formula	symmetry	method	PBEsol linear thermal expansion coefficient along the c axis at 300 K [×10⁻⁶ K⁻¹]
CuBS2	I-42d, #122	PBEsol, quasi-harmonic to first order	0.0